Within DFT-PBE, a sheet of Pt1 S4 Zr1 is found to have a lattice parameter a of 3.632 Å, a b lattice parameter of 5.955 Å, a mean nearest-neighbor separation of 2.458 Å, a thickness d from the bottommost to the topmost atom of 2.981 Å, a shortest Zr–X distance (X in the first shell) of 2.568 Å and a longest center-to-vertex distance in the Zr coordination polyhedron of 2.578 Å.
Br1 H5 K2 Sn2 in P4/mmm (P = 1 GPa) was studied in DFT (r2SCAN), where its lattice parameter a equals 4.315 Å, its c-axis lattice parameter equals 11.03 Å, its ρ equals 3.239 g/cm³, its mean nearest-neighbor separation equals 2.360 Å and its d_avg (K site to first-shell neighbours) equals 2.895 Å.
Cl1 Sb1 Sn1 in P3m1 (P = 6 GPa) was studied in PBE+D3(BJ), where its lattice parameter a equals 4.194 Å, its c-axis lattice parameter equals 5.130 Å, its ρ equals 5.864 g/cm³, its mean nearest-neighbor separation equals 2.845 Å, its shortest Sn–X distance (X in the first shell) equals 2.769 Å and its longest center-to-vertex distance in the Sn coordination polyhedron equals 2.997 Å.
W10GeSi5 in Fmm2 (+2.4% uniaxial strain along [010]) was studied in DFT-PBEsol, where its lattice parameter a equals 4.907 Å, its b lattice parameter equals 13.92 Å, its c-axis lattice parameter equals 13.56 Å, its ρ equals 14.71 g/cm³, its mean nearest-neighbor separation equals 2.519 Å and its shortest Si–X distance (X in the first shell) equals 2.454 Å.
Al1 Ga1 Li2 O4 in C2/m (biaxially strained by +1.5% in the (010) plane) was studied in DFT-PBEsol, where its lattice parameter a equals 9.830 Å, its b lattice parameter equals 2.843 Å, its c-axis lattice parameter equals 5.038 Å, its ρ equals 4.178 g/cm³, its mean nearest-neighbor separation equals 1.991 Å and its shortest Li–X distance (X in the first shell) equals 2.117 Å.
Within DFT-PBE, Hf2 La1 Na1 O6 in Amm2 (P = 4 GPa) is found to have a lattice parameter a of 8.224 Å, a b lattice parameter of 5.723 Å, a c-axis lattice parameter of 5.765 Å, a ρ of 7.525 g/cm³, a mean nearest-neighbor separation of 2.138 Å and a shortest Na–X distance (X in the first shell) of 2.530 Å.
Ba2 O6 Ti1 Zr1 in Fm-3m was studied in DFT-PBEsol, where its lattice parameter a equals 8.142 Å, its ρ equals 6.273 g/cm³ and its mean nearest-neighbor separation equals 2.169 Å.
yttrium orthoniobate (YNbO₄) in P-4m2 (P = 1.5 GPa) was studied in DFT (LDA), where its lattice parameter a equals 3.508 Å, its c-axis lattice parameter equals 5.256 Å, its ρ equals 6.312 g/cm³, its longest center-to-vertex distance in the O coordination polyhedron equals 2.522 Å and its ΔV/V_0 equals -0.752 %. Experimentally, YNbO4 (C2/c) at ambient pressure has a density of 5.52 g/cm³.
Al2PAs in P3m1 (+1% uniaxial strain along [11-20]) was studied in DFT (LDA), where its lattice parameter a equals 3.911 Å, its c-axis lattice parameter equals 19.12 Å, its ρ equals 3.124 g/cm³, its mean nearest-neighbor separation equals 2.378 Å, its shortest As–X distance (X in the first shell) equals 2.413 Å and its longest center-to-vertex distance in the As coordination polyhedron equals 2.435 Å.
C1 Ge1 Mn3 in Pm-3m was studied in DFT-PBE, where its lattice parameter a equals 3.790 Å, its ρ equals 7.611 g/cm³ and its mean nearest-neighbor separation equals 2.052 Å.
Within DFT-PBE, iridium monosilicide (IrSi) in Pmmn (P = 8 GPa) is found to have a lattice parameter a of 2.842 Å, a b lattice parameter of 3.676 Å, a c-axis lattice parameter of 5.130 Å, a ρ of 13.65 g/cm³, a mean nearest-neighbor separation of 2.427 Å and a ⟨d⟩ from the Ir site to its 10 NNs of 2.665 Å. Measurements on IrSi (Pnma) at ambient pressure find a density of 13.1 g/cm³.
zinc tin trioxide (ZnSnO₃) in C2/m (under uniaxial strain of -2% in the [010] direction) was studied in DFT-PBEsol, where its lattice parameter a equals 12.99 Å, its b lattice parameter equals 3.176 Å, its c-axis lattice parameter equals 6.080 Å, its ρ equals 6.330 g/cm³, its mean nearest-neighbor separation equals 1.958 Å and its shortest O–X distance (X in the first shell) equals 1.908 Å.